Computed values

According to r²SCAN+D3(BJ), cadmium metatantalate in C2/m has a calculated E_gap of 4.34 eV.

At the DFT-r2SCAN level, ILi4N in R-3m (remark: doubtful) shows a harmonic mean of the directional hole effective masses of 0.988 mₑ.